Calculated properties

ordered Cd0.2Hg0.4Zn0.4Se (space group Imm2) by SCAN+rVV10 (remark: doubtful: it includes the strain energy of another functional's geometry) → formation enthalpy -0.49 eV/atom
In2ZnSc, (001) film, ~7 Å thick ({0001} of the parent hexagonal lattice), outermost In replaced by Mg by DFT (PBEsol) → workfunction 3.75 eV
Cu2CdGeTe4 (space group I-42m), Pt substituting for Cu, 1 in 8 by r²SCAN+rVV10 (remark: doubtful: it includes the strain energy of another functional's geometry) → substitution energy 0.68 eV
V2TaHfS8 (space group P2/m), sheet, 2-layer stack by rev-vdW-DF2 → workfunction 5.80 eV